First-principles data

Formula & Space group & Method & net spin moment [μ_B/atom] \\
\hline
Ni$_{2}$O$_{7}$PV & Cm & r²SCAN & 0.36 \\